Calculated properties

Within DFT (PBEsol), tetragonal SnLaAg [#129] is found to have a resistivity from phonons at 300 K (in the basal plane) of 46.86 μΩ cm, a resistivity from phonons at 300 K (along c) of 103.0 μΩ cm, an electron-phonon coupling constant λ of 0.226 and an electrons' mean free path at 300 K of 6.683 nm.
Within r2SCAN meta-GGA, TaTiSi [P-62m] is found to have a resistivity from phonons at 300 K (in the basal plane) of 86.79 μΩ cm, a resistivity from phonons at 300 K (along c) of 113.2 μΩ cm, an electron-phonon coupling constant λ of 0.367 and an electrons' mean free path at 300 K of 3.164 nm.